Task: estimate the HSE06 on r2SCAN geometries result for phosphorus on the carbon sublattice at the C-core 30° Shockley partial dislocation in silicon carbide (F-43m, #216) (Burgers vector 1/6⟨112⟩, line along ⟨110⟩, glide plane (111), core structure: glide set, with its core atoms paired along the line, one defect per 12.3 Å of line) (remark: the same calculation in r2SCAN missed its lab check in Si).
Answer: binding energy to the dislocation in charge state +1 (positive = attractive) 1.24 eV

Task: estimate the HSE06 on r2SCAN geometries result for indium replacing germanium at the Shockley partial of 30° character in germanium (Fd-3m, #227) (Burgers vector 1/6⟨112⟩, line along ⟨110⟩, glide plane (111), core structure: glide set, with its core atoms paired along the line, one defect per 16.1 Å of line) (remark: the same calculation in r2SCAN missed its lab check in Si; an electronic state is unsure).
Answer: binding energy to the dislocation in charge state -1 (positive = attractive) 0.43 eV

Task: estimate the dielectric-dependent r2SCAN hybrid on r2SCAN geometries result for 30° Shockley partial dislocation with an Ge interstitial in silicon (Fd-3m, #227) (Burgers vector 1/6⟨112⟩, line along ⟨110⟩, glide plane (111), core structure: glide set, with its core atoms paired along the line, one defect per 15.4 Å of line) (remark: the same calculation in r2SCAN missed its lab check).
Answer: binding energy to the dislocation (positive = attractive) for a mid-gap Fermi level, charge state 0 at the core and +2 in the bulk 1.73 eV